First-principles data

Within r2SCAN, Ta3B2 in P4/mbm (face: (0 0 1), rich: B) is found to have a surface energy of the most stable (001) termination in the B-rich limit of 3.30 J/m².